Computed values

Q: What does r2SCAN meta-GGA give for RuSi (space group Pm$\bar{3}$m) (in tension along [221], other stresses relaxed)?
A: The distance between the Ru-Si neighbours that the load stretches most (at 0% tensile strain) is 2.523 Å, the distance between the Ru-Si neighbours that the load stretches most (at 1% tensile strain) is 2.547 Å, the distance between the Ru-Si neighbours that the load stretches most (at 2.5% tensile strain) is 2.583 Å and the distance between the Ru-Si neighbours that the load stretches most (at 5% tensile strain) is 2.646 Å.